Simulation summary

Mg2PdAu (#123) by r²SCAN => compression modulus 98 GPa
Ba4IrGa3 (#25), 193Ir Mössbauer spectroscopy by r²SCAN => Ir IS vs. Ir metal 1.34 mm/s
MgMnAs2O7 (#14) by r2SCAN+U => Mn quadrupolar coupling constant CQ (absolute value) 47.4 MHz, Mn NQR frequency ν_NQR (highest line) 14.2 MHz
LaScCu10 (#47) by r²SCAN => Vzz at the La nucleus 9.99 ×10²¹ V/m², η of the EFG at La 0.05, La quadrupolar coupling constant CQ (absolute value) 49.8 MHz, La NQR frequency ν_NQR (highest line) 10.7 MHz, Vzz at the Sc nucleus 3.52 ×10²¹ V/m², η of the EFG at Sc 0.22